bare Si(001) slab with the (2×1) reconstruction, band of the rock of NH2 bonded to Si (one mode per cell) at the reacting site after the step NH3(g) → NH2* + H* (at the two atoms of one dimer (bare Si and bare Si)), simulation cell of 2.4 nm²; r²SCAN+rVV10 (remark: not checked against measurements; this method's intensities are noisy on Si and Ge, and weak ones by twofold or more; the product may have lower forms); infrared intensity (per cell, field normal to the surface) 0.4 km/mol
(101)-oriented alpha-cristobalite SiO₂ with 4.9 Q3 Si-OH surface sites per nm², band of the O-H stretch of OH bonded to Si (3 modes per cell) at the reacting site before the step O-H* + HfBr4 → O-HfBr3* + HBr, simulation cell of 1.6 nm²; r²SCAN+rVV10 (remark: not checked against measurements); infrared intensity (per cell, field normal to the surface) 13 km/mol
Ge(100)-(2×1), with one OH and one H on each dimer, and every OH on the same side of the row, band of the scissor of CH2 bonded to C and N (mixed with the antisymmetric deformation of CH3 bonded to C; antisymmetric deformation of CH3 bonded to N; 3 modes per cell) at the reacting site after the step O-H* + Hf(NEtMe)4 → O-Hf(NEtMe)3* + HNEtMe, 1.3 nm² cell; r²SCAN+rVV10 (remark: not checked against measurements; this method's intensities are noisy on Si and Ge, and weak ones by twofold or more; the product may have lower forms); infrared intensity (per cell, field normal to the surface) 0.7 km/mol
β-Si₃N₄(0001) surface terminated with 6.0 NH₂ and 6.0 NH per nm², band of the antisymmetric N-H stretch of hydrogen-bonded NH2 bonded to Hf and Si (one mode per cell) at the reacting site after the step N-H* + Hf(OMe)4 → N-Hf(OMe)3* + MeOH, simulation cell of 1.5 nm²; PBEsol (remark: not checked against measurements; the product may have lower forms); infrared intensity (per cell, field normal to the surface) 41 km/mol
hydroxylated α-Al₂O₃(0001) (15.3 bridging OH/nm²), band of the O-H stretch of hydrogen-bonded OH bonded to two Al (2 modes per cell) at the reacting site before the step O-H* + Hf(MeCp)2Me(OMe) → O-Hf(MeCp)2(OMe)* + CH4, simulation cell of 1.4 nm²; r²SCAN+rVV10 (remark: not checked against measurements); infrared intensity (per cell, field normal to the surface) 0.5 km/mol
hydroxylated monoclinic HfO2(-111), with 2.3 terminal OH and 2.3 bridging OH per nm², band of the skeletal bend at Mo bonded to five C and O (mixed with the skeletal bend at C bonded to Mo and O; skeletal bend at O bonded to C and Hf; the 2nd highest in wavenumber of 3 such; 2 modes per cell) at the reacting site after the step Mo(CO)6 → Mo(CO)5* + CO, 1.3 nm² cell; rev-vdW-DF2 (remark: not checked against measurements; the product may have lower forms); infrared intensity (per cell, field normal to the surface) 9.5 km/mol
clean Ru(0001), band of the antisymmetric C-H stretch of CH3 bonded to N (2 modes per cell) at the reacting site before the step NMe2* + H* → HNMe2 (earlier: HNMe2 dissociates at a bond to H), simulation cell of 1.0 nm²; PBEsol (remark: not checked against measurements); infrared intensity (per cell, field normal to the surface) 0.0 km/mol